Calculated properties

Q: What does MACE-MPA-0 (machine-learned potential) give for a neutral Cs vacancy in CsCl-type CsBr (space group Pm-3m) (32-atom cell, Br-rich)?
A: The E_f is -0.72 eV.

Q: What does PBE+D3(BJ) give for the V_Ti^0 defect in TiMoS3Se (space group P3m1) (24-atom cell, from the pure elements)?
A: The E_f is 5.33 eV.